DFT results

1. SrNi2Al3 (P6/mmm): GGA-PBEsol volume 16.9 Å³/atom